Calculated properties

DFT-r2SCAN run on Sr2Pb2GdCu3O8 (space group P4/mmm) finished: mean atomic volume = 14.4 Å^3/atom